{"compound": "BaMg3Al2Ge2O10Cl2", "space_group": "C2", "method": "DFT (r2SCAN)", "net magnetic moment [μB/atom]": 0.0}
{"compound": "Gd2O3", "space_group": "P63mc, hexagonal", "method": "DFT (r2SCAN)", "net magnetic moment [μB/atom]": 0.0}
{"compound": "Mg3PN", "space_group": "Pnma, orthorhombic", "method": "DFT (r2SCAN)", "net magnetic moment [μB/atom]": 0.0}
{"compound": "NaLiMg2Sb2O8", "space_group": "I-4", "method": "DFT (r2SCAN)", "net magnetic moment [μB/atom]": 0.0}